Simulation summary

Compound; Space group; Method; V/N [Å³/atom]
BaMg3La2; P4/mmm; GGA-PBEsol; 32.6